According to DFT-PBEsol, ordered AgAlSTe0.5Se0.5 (space group P1, No. 1) has a formation energy from the elements of -0.58 eV/atom. According to DFT (r2SCAN), LaCaSrBaTe4 (space group P2/m, No. 10) has a formation energy from the elements of -1.94 eV/atom. At the mBEEF level, Ti6AsPO (space group Cm, No. 8) (remark: doubtful: it includes the strain energy of another functional's geometry) shows a formation energy from the elements of -1.28 eV/atom. According to hybrid DFT (HSE06), GdOs2Si2 (gadolinium osmium silicide) (space group I4/mmm, No. 139) (remark: doubtful: it includes the strain energy of another functional's geometry) has a formation energy from the elements of -0.78 eV/atom.